Simulation summary

Calculations on monoclinic In₃SbSeTe₅ (Cm) with PET-OMat-S (machine-learned potential) yield a volume of 33.3 Å³/atom.
With PET-OMAD-S (machine-learned potential), we obtain for trigonal HfW₂Mo₃N₆ (P-3m1) ((11-20) in-plane biaxial strain of +2.25%) a volume of 10.4 Å³/atom.